SnCu₂BeTe₄ in I4̄, tetragonal, -1.6% uniaxial strain along [100] / HSE06 / atomic volume 27.0 Å³ per atom
Hf3MoC4 in Pm-3m / r2SCAN / computed energy band gap 0.00 eV
Al₄NAs₃ in Amm2, orthorhombic, +0.5% biaxial strain in the (001) plane / r2SCAN / lattice parameter a 3.802 angstrom / cell parameter along the b axis 7.642 angstrom / unit cell dimension c 10.60 angstrom / crystal density 3.737 g/cm3 / mean nearest-neighbour distance 2.191 angstrom / shortest N–neighbor distance in the first coordination shell 1.973 angstrom
VTlCs₂Se₄ in I4̄2m, tetragonal, at 2 GPa / mBEEF / computed energy band gap 1.74 eV
ordered Si₀.₁₂₅Ge₀.₈₇₅ in P4̄m2, tetragonal, at 8 GPa / LDA / atomic volume 20.0 Å³ per atom
AgLi₂PSe₂S₂ in Fmm2, orthorhombic / PBEsol (remark: doubtful) / CBM effective mass 0.45 m₀
PbGaHf₄ in I422, tetragonal, on the lattice of Hf4AlPb / PBEsol / DOS within ~0.2 eV of EF 0.610 states/eV per atom
Ga₂B₂AsPSb₂ in C2, monoclinic / revTPSS (remark: doubtful: the gap is so narrow that the bands may be inverted) / hole effective mass mh* harmonically averaged over directions 0.188 m₀
Y₂SeS₂ in C2/c, monoclinic / PET-OMat-S (machine-learned potential) / S-wave velocity of the polycrystalline material 2.755 km s⁻¹ / θD from elastic constants 302.4 K
PbGe₂ in Imm2, orthorhombic / MACE-MPA-0 (machine-learned potential) / softest optical mode frequency at q = 0 (negative if unstable) 42.25 cm-1
Ir₂NbTaLa in F222, orthorhombic / HSE06 / DOS within ~0.4 eV of EF 0.504 states/eV per atom / max. Γ phonon freq. (computed cell) 258.0 cm-1 / enthalpy of mixing ΔH_mix from the I4/mmm end members LaTa₂Ir₂ and LaNb₂Ir₂ 0.572 meV/atom
TlPS₃ in Immm, orthorhombic / PBEsol (remark: without LO-TO splitting) / highest-frequency Γ mode without LO–TO splitting 631 cm-1